1. CdMg2TeSe2 (Cmc2_1): r2SCAN and r2SCAN+rVV10 highest polar longitudinal optical phonon frequency 318 1/cm
2. BaO6 (C2/c): r2SCAN and HSE06 highest polar longitudinal optical phonon frequency 1254 1/cm
3. Ca3CoNb2O9 (P21/c): r2SCAN+U and HSE06 highest polar longitudinal optical phonon frequency 798 1/cm
4. Ba2Fe(BO3)2 (P-1): r2SCAN+U and HSE06 highest polar longitudinal optical phonon frequency 1348 1/cm
5. vacancy-ordered double perovskite rubidium hexachlorotellurate (Fm-3m): r2SCAN and r2SCAN+rVV10 highest polar longitudinal optical phonon frequency 302 1/cm
6. Ba4CaTe5 (R-3m): r2SCAN and r2SCAN+rVV10 highest polar longitudinal optical phonon frequency 194 1/cm
7. MgAlO5P (P2_1/c): r2SCAN highest polar longitudinal optical phonon frequency 1246 1/cm
8. Zn2TeO3F2 (Pnma): r2SCAN highest polar longitudinal optical phonon frequency 781 1/cm
9. V4SrNa2O12 (P4/nbm): r2SCAN highest polar longitudinal optical phonon frequency 1014 1/cm
10. AlInCu2Se4 (I-4): r2SCAN highest polar longitudinal optical phonon frequency 358 1/cm
11. InAgCaF6 (P4_2nm): r2SCAN highest polar longitudinal optical phonon frequency 522 1/cm
12. RhSrTeO6 (P312): r2SCAN and HSE06 highest polar longitudinal optical phonon frequency 696 1/cm
13. CoCaN (P4/mmm): r2SCAN+U and PBEsol+U highest polar longitudinal optical phonon frequency 864 1/cm
14. double perovskite InBa2SbO6: r2SCAN highest polar longitudinal optical phonon frequency 715 1/cm
15. MoCa3O6 (P2_1/c): r2SCAN highest polar longitudinal optical phonon frequency 750 1/cm
16. La2Ba2O5 (Pnma): r2SCAN highest polar longitudinal optical phonon frequency 549 1/cm
17. Gd6WO12 (R-3): PBEsol+U highest polar longitudinal optical phonon frequency 655 1/cm
18. MoInCaF6 (P-31c): r2SCAN+U and HSE06 highest polar longitudinal optical phonon frequency 510 1/cm
19. YTlSe2 (R-3m): r2SCAN and r2SCAN+rVV10 highest polar longitudinal optical phonon frequency 232 1/cm
20. Ba2Ca2Bi2Se (I4/mmm): r2SCAN and r2SCAN+rVV10 highest polar longitudinal optical phonon frequency 342 1/cm
21. Sc2ZnGeO6 (R3): r2SCAN highest polar longitudinal optical phonon frequency 725 1/cm
22. Ruddlesden-Popper Zn2K3F7: r2SCAN highest polar longitudinal optical phonon frequency 484 1/cm
23. VCsF4 (P2/c): r2SCAN+U and HSE06 highest polar longitudinal optical phonon frequency 662 1/cm
24. monoclinic trirutile Ta2CrO6: r2SCAN+U and HSE06 highest polar longitudinal optical phonon frequency 880 1/cm
25. BaVO6As (P2_1/c): r2SCAN highest polar longitudinal optical phonon frequency 993 1/cm
26. CaSr2O3 (Fddd): r2SCAN highest polar longitudinal optical phonon frequency 507 1/cm
27. h-MgO (P63/mmc): r2SCAN highest polar longitudinal optical phonon frequency 718 1/cm; vs experimental value: MgO (cubic, Fm-3m): zone-centre LO phonon = 725 cm⁻¹
28. Fe2CaSi4O12 (C2): r2SCAN+U and HSE06 highest polar longitudinal optical phonon frequency 1164 1/cm
29. PtSiSb (Pbca): r2SCAN highest polar longitudinal optical phonon frequency 395 1/cm
30. MnZr4P6O24 (R-3): r2SCAN+U and HSE06 highest polar longitudinal optical phonon frequency 1276 1/cm
31. ZnInGaSe2S2 (P1): r2SCAN highest polar longitudinal optical phonon frequency 363 1/cm
32. Zn(NH3)CO3 (Pna21): r2SCAN and r2SCAN+rVV10 highest polar longitudinal optical phonon frequency 3499 1/cm